* Sr3Pb3N2Bi2 [P-3m1], 2 + 2 superlattice: mTASK (remark: doubtful: the gap is so narrow that the bands may be inverted) harmonic average of the effective mass of holes over crystal directions 0.148 mₑ